Computed values

Crystal & System & Theory & Remark & Quadrupole interaction constant C_Q of the ⁷¹Ga nucleus [MHz] \\
\hline
a-InGaZnO (In:Ga:Zn = 1:3:6) & Ga atom (bonded to 4 O at 1.82 to 1.90 Å), undefected host, quenched structure no. 6 & r²SCAN with semicore states & such values missed their lab check; a learned potential made the glass; the sign means little, as η is near 1 & -11.6 \\